At the GGA-PBEsol level, La,P:HfO2, orthorhombic Pbcn, 3.12% La + 3.12% P on cation sites (fully relaxed, single Hf30LaPO64 SQS) (remark: not checked against measurements) shows a relative energy (polar Pca2_1 phase = 0) of 57.9 meV per formula unit.

At the DFT-LDA level, Ho-doped tetragonal (P42/nmc) HfO2 with Ho on 6.25% of cation sites and compensating vacancies on 1.56% of O sites (fully relaxed, single Hf30Ho2O63 SQS) (remark: the same calculation in r2SCAN+rVV10 missed its lab check) shows a relative energy (polar Pca2_1 phase = 0) of 26.1 meV per formula unit.

According to DFT-LDA, antipolar orthorhombic (Pbca) ZrO2 with Sr on 3.12% of the cation sites and Nb on 6.25% of the cation sites (stress-free, one quasi-random Zr29Nb2SrO64 cell) (remark: not checked against measurements) has a relative energy (polar Pca2_1 phase = 0) of -14.3 meV per formula unit.

At the GGA-PBEsol level, Tb-doped monoclinic ZrO2 (P21/c) with Tb on 12.5% of cation sites and charge-compensating vacancies on 3.12% of O sites (fully relaxed, single Zr28Tb4O62 SQS) (remark: not checked against measurements; a more distorted form of the stress-free polar phase is lower) shows a relative energy (polar Pca2_1 phase = 0) of -40.0 meV per formula unit.

At the DFT-LDA level, baddeleyite-type (P21/c) Hf0.75Zr0.25O2 with 6.25% of O sites left empty and no charge compensation of the vacancies (fully relaxed, single Hf24Zr8O60 SQS) (remark: not checked against measurements) shows a relative energy (polar Pca2_1 phase = 0) of -30.5 meV per formula unit.

At the r2SCAN+rVV10 level, the non-polar orthorhombic Pbcn phase of HfO2 doped with strontium on 3.12% of the cation sites, with compensating vacancies on 1.56% and uncompensated vacancies on 1.56% of the O sites (fully relaxed, single Hf31SrO62 SQS) (remark: not checked against measurements) shows a relative energy (polar Pca2_1 phase = 0) of 85.4 meV per formula unit.

At the DFT-LDA level, (Ge, Ti)-codoped t-ZrO2 (P42/nmc) with dopants on 3.12% and 3.12% of cation sites, respectively (fully relaxed, single Zr30GeTiO64 SQS) (remark: the same calculation in r2SCAN+rVV10 missed its lab check) shows a relative energy (polar Pca2_1 phase = 0) of -15.7 meV per formula unit.

At the r2SCAN+rVV10 level, (Ba, Ta)-codoped t-HfO2 (P42/nmc) with dopants on 3.12% and 6.25% of cation sites, respectively (fully relaxed, single Hf29Ta2BaO64 SQS) (remark: this method missed its lab check; the tetragonal cell is distorted, and is tetragonal only on average) shows a relative energy (polar Pca2_1 phase = 0) of 46.1 meV per formula unit.

At the r2SCAN+rVV10 level, Y-V co-doped m-ZrO2 (P21/c), 9.38 cat% Y and 9.38 cat% V (fully relaxed, single Zr26Y3V3O64 SQS) (remark: not checked against measurements; the polar phase is strongly distorted) shows a relative energy (polar Pca2_1 phase = 0) of -4.5 meV per formula unit.

According to r2SCAN meta-GGA, Ca-doped monoclinic Hf0.75Zr0.25O2 (P21/c) with Ca on 3.12% of cation sites and charge-compensating vacancies on 1.56% of O sites (fully relaxed, single Hf23Zr8CaO63 SQS) (remark: not checked against measurements) has a relative energy (polar Pca2_1 phase = 0) of -51.8 meV per formula unit.

At the DFT-LDA level, monoclinic (P21/c) ZrO2 with Y on 6.25% of the cation sites and Cl on 3.12% of the anion sites (stress-free, one quasi-random Zr30Y2O62Cl2 cell) (remark: not checked against measurements) shows a relative energy (polar Pca2_1 phase = 0) of -46.3 meV per formula unit.

At the HSE06 on r2SCAN+rVV10 geometries level, Al,P:HfO2, orthorhombic Pbcn, 3.12% Al + 3.12% P on cation sites (fully relaxed, single Hf30AlPO64 SQS) (remark: not checked against measurements; a more distorted form of the stress-free polar phase is lower) shows a relative energy (polar Pca2_1 phase = 0) of -9.8 meV per formula unit.

According to DFT-LDA, tetragonal (P42/nmc) HfO2 with Li on 6.25% of the cation sites and compensating vacancies on 4.69% of the O sites (stress-free, one quasi-random Hf30Li2O61 cell) (remark: the same calculation in r2SCAN+rVV10 missed its lab check; the tetragonal cell is distorted, and is tetragonal only on average) has a relative energy (polar Pca2_1 phase = 0) of -38.9 meV per formula unit.

According to GGA-PBEsol, HfO2:Al,Si (Pbcn, cation fractions 12.5% Al and 6.25% Si, compensating V_O on 3.12% of O sites) (fully relaxed, single Hf26Al4Si2O62 SQS) (remark: not checked against measurements) has a relative energy (polar Pca2_1 phase = 0) of -21.1 meV per formula unit.

At the r2SCAN+rVV10 level, P42/nmc Hf0.5Zr0.5O2 with Se replacing 6.25% of the anions (fully relaxed, single Hf16Zr16O60Se4 SQS) (remark: this method missed its lab check; the tetragonal cell is distorted, and is tetragonal only on average) shows a relative energy (polar Pca2_1 phase = 0) of 39.7 meV per formula unit.

At the r2SCAN meta-GGA level, Ca-doped monoclinic Hf0.25Zr0.75O2 (P21/c) with Ca on 6.25% of cation sites and charge-compensating vacancies on 3.12% of O sites (fully relaxed, single Zr23Hf7Ca2O62 SQS) (remark: not checked against measurements) shows a relative energy (polar Pca2_1 phase = 0) of -40.7 meV per formula unit.